First-principles data

| Compound | Symmetry | Functional | Result |
|---|---|---|---|
| hexagonal lanthanum telluride La8Te | P-62m | r2SCAN | 5p-projected electron count per Te site in the occupied bands 4.3; DOS-weighted average of E − EF over occupied Te 5p states -3.98 eV |
| tetragonal Ba-In-Ga-Al compound Ba2In3Ga4Al | P-4m2 | r2SCAN | 4s-projected electron count per Ga site in the occupied bands 1.2; DOS-weighted average of E − EF over occupied Ga 4s states -6.35 eV; 4p-projected electron count per Ga site in the occupied bands 2.4; DOS-weighted average of E − EF over occupied Ga 4p states -2.92 eV; 3p-projected electron count per Al site in the occupied bands 2.0; DOS-weighted average of E − EF over occupied Al 3p states -3.30 eV |
| monoclinic NpOBr2 | Cm | r2SCAN+rVV10 | 6d-projected electron count per Np site in the occupied bands 1.5; DOS-weighted average of E − E_VBM over occupied Np 6d states -3.64 eV; 5f-projected electron count per Np site in the occupied bands 3.8; DOS-weighted average of E − E_VBM over occupied Np 5f states -0.88 eV; 2p-projected electron count per O site in the occupied bands 4.6; DOS-weighted average of E − E_VBM over occupied O 2p states -3.51 eV |
| monoclinic Ba-Au-Ga compound BaAu11Ga | C2/m | r2SCAN | 5p-projected electron count per Ba site in the occupied bands 6.0; DOS-weighted average of E − EF over occupied Ba 5p states -13.53 eV; 5d-projected electron count per Au site in the occupied bands 9.8; DOS-weighted average of E − EF over occupied Au 5d states -4.39 eV; 4s-projected electron count per Ga site in the occupied bands 1.4; DOS-weighted average of E − EF over occupied Ga 4s states -7.10 eV |